[rev-vdW-DF2] adsorbate-free Co(0001), band of the skeletal bend at S bonded to C and three Co (mixed with the Co-S stretch of S bonded to C and three Co; skeletal bend at Co bonded to 9 Co and S; one mode per cell) at the reacting site after the step EtSH → SEt* + H* (EtSH dissociates at a bond to H), 0.8 nm² surface cell (remark: not checked against measurements; the product may have lower forms): out-of-plane IR intensity per cell = 0.0 km/mol
[PBEsol ΔSCF on r2SCAN+rVV10 geometries] bare (110) face of InP, Cl atom (in Cl3Hf; bonded to Hf; Cl-Hf 2.34 Å; one of 2 alike) of the adsorbed product of the step HfCl4 → HfCl3* + Cl*, coverage 0.68 × 10¹⁴ cm⁻² (remark: its lab check passed, but had no case like this; the product may have lower forms): binding energy E_b of the chlorine 2p3/2 level with respect to the vacuum level of the surface without adsorbates (calibrated to one measured line) = 204.77 eV
[LDA on r2SCAN geometries] cubic Ni3Ga [Pm-3m], 1/2[1-10](111) slip, slip between atomic layers separated by 2.04 Å (remark: not checked against measurements): γ_us (normal relaxation only) = 796 mJ/m², GSFE at full slip (normal relaxation only) = 147 mJ/m²
[RPBE//rev-vdW-DF2] cyclo-C(CH2CH3)CH2CH2CHCH/CoAl(110) (Al/Co termination) (remark: the same calculation in rev-vdW-DF2 missed its lab check): formation energy ΔE_f with respect to gaseous CH4 and H2 = 7.53 eV
[RPBE on rescaled r2SCAN geometries] cubic Au [Fm-3m], unsupported (100) film with a thickness of 1.24 nm, made, 6 monolayers, 300 K, transport along [011] (remark: not checked against measurements): Sharvin conductance per width G_Sh/W at a Fermi-level offset of -0.2 eV = 13.1 G₀/nm, Sharvin conductance per width G_Sh/W at a Fermi-level offset of -0.1 eV = 13.2 G₀/nm, Sharvin conductance per width G_Sh/W at a Fermi-level offset of +0.1 eV = 13.5 G₀/nm, Sharvin conductance per width G_Sh/W at a Fermi-level offset of +0.2 eV = 13.7 G₀/nm
[transition-state theory with Eckart tunneling on r2SCAN-D4//ωB97X-D3(BJ)] the gas-phase addition MoO2F2 + H2O → MoO(OH)2F2 (remark: not checked against measurements; may be far slower at low pressure): base-10 logarithm of the limiting high-pressure rate constant k_∞ in cm³ molecule⁻¹ s⁻¹ at 100 °C = -18.9, base-10 logarithm of the limiting high-pressure rate constant k_∞ in cm³ molecule⁻¹ s⁻¹ at 200 °C = -17.9, base-10 logarithm of the limiting high-pressure rate constant k_∞ in cm³ molecule⁻¹ s⁻¹ at 300 °C = -17.2, base-10 logarithm of the limiting high-pressure rate constant k_∞ in cm³ molecule⁻¹ s⁻¹ at 400 °C = -16.6
[scalar-relativistic ωB97M-V] pair of neutral Co and Ba atoms in vacuum, lowest electronic state found, relative to the separated-atom limit (remark: not checked against measurements): pair potential V(r) at r = 0.7 Å = 688.0 eV, pair potential V(r) at r = 0.8 Å = 409.6 eV, pair potential V(r) at r = 0.9 Å = 243.2 eV, pair potential V(r) at r = 1 Å = 145.5 eV, pair potential V(r) at r = 1.1 Å = 88.29 eV, pair potential V(r) at r = 1.2 Å = 54.07 eV
[r2SCAN ΔSCF on r2SCAN+rVV10 geometries] Ru(0001) surface with a monolayer of hydrogen adsorbed at fcc hollow sites, O atom (bonded to O, and to Ru of the surface; one of 2 alike) of intact adsorbed O3, coverage 0.99 × 10¹⁴ cm⁻² (remark: not checked against measurements; at best metastable, as a reacted form is lower; a bond of the surface opens): ΔE_B(O 1s) vs. O bonded to O in O3(g), Φ of the adsorbate-free surface added = -6.37 eV, O 1s core-level shift in the initial-state approximation (referenced to O bonded to O in gas-phase O3, with the pre-adsorption work function added) = -1.74 eV, O 1s final-state shift with respect to O bound to O in gas-phase O3 after addition of the adsorbate-free substrate's work function = -4.63 eV
[PBE0-D3(BJ)] gas-phase reaction Ir(allyl)(chd) → Ir(allyl) + chd, chd: 1,3-cyclohexadiene: shortest Ir-C distance to the leaving ligand in the reactant = 2.102 Å, longest iridium-carbon distance to the departing ligand in the reactant = 2.165 Å, total Wiberg-Mayer bond index to the leaving ligand = 1.89, sum of Bader atomic charges over the leaving ligand in the reactant = -0.16 e, electronic dissociation energy to frozen fragments = 521 kJ/mol
[CCSD(T)//ωB97X-D3(BJ)] gas-phase dissociative ionization e⁻ + HfCpH2 → HfCpH + H⁺ + 2 e⁻ (remark: not checked against measurements; a ground state's spin is unsure; a structure keeps a stray imaginary mode): reaction threshold energy from thermochemistry at 0 K = 16.72 eV
[LAK on r2SCAN geometries] amorphous In-Ga-Zn-O (In:Ga:Zn = 5:1:3), Ga atom (bonded to 4 O; 3.51 Å from the defect) at interstitial H (charge -1; as H on metal; nearest metals Zn at 1.7 Å, Ga at 1.7 Å, Zn at 2.8 Å, Zn at 2.9 Å and Ga at 3.1 Å) (remark: such values missed their lab check; a learned potential made the glass; usually not the lowest form at this charge; includes a lasting rearrangement of the glass): gallium-71 quadrupolar coupling C_Q = -11.6 MHz
[transition-state theory on ωB97M(2)//PBE0-D3(BJ)] gas-phase reaction AlMe3 + HF → AlMe2F + CH4 (remark: not checked against measurements; the reactants first form a complex; the barrier from the reactants' complex may be much higher): base-10 logarithm of the per-molecule reaction rate in s⁻¹ at 200 °C and p(co-reactant) = 100 Pa = 5.2, base-10 logarithm of the per-molecule reaction rate in s⁻¹ at 300 °C and p(co-reactant) = 100 Pa = 4.8, base-10 logarithm of the per-molecule reaction rate in s⁻¹ at 400 °C and p(co-reactant) = 100 Pa = 4.6